HfNb3Mn4 (space group P4/mmm)
functional: r²SCAN
interband ε2 (3 eV): 28
interband ε2 (5 eV): 14

Cs2Mg(SCN)4·2H2O (space group C2/c)
functional: r2SCAN+rVV10
electron density of states mass: 3.5 m_e
effective density of conduction states at 300 K: 1.6e+20 per cm³
distance to the next conduction band: 0.17 eV
hole mass: 21 m_e
hole density of states mass: 17 m_e
effective density of valence states at 300 K: 1.7e+21 per cm³

Cs3RbK2Bi2 (space group P3m1)
functional: HSE
calculated least direct gap: 0.58 eV
calculated band gap with spin-orbit coupling: 0.08 eV
calculated least direct gap with spin-orbit coupling: 0.08 eV

La5NiGe2 (space group Pbam)
functional: r²SCAN
elastic constant (C44): 36.8 GPa
elastic constant (C55): 29.4 GPa
elastic constant (C66): 20.1 GPa